First-principles data

| compound | space group | functional | density of states within about 0.4 eV of the Fermi level [states/eV per atom] |
|---|---|---|---|
| intermetallic Ir7Ga | Fm-3m | r²SCAN+SOC | 0.815 |
| Ga2AlN2P | P3m1 | TM | 0.100 |